Simulation summary

Task: estimate the HSE06 result for a neutral Li interstitial in Mg6NiO8 in Fm-3m (60-atom cell).
Answer: calculated widest gap in the density of states around E<sub>F</sub> 2.171 eV, calculated occupied-unoccupied gap 2.171 eV, total magnetization of the cell 1 μB and maximum local spin moment 0.892 μB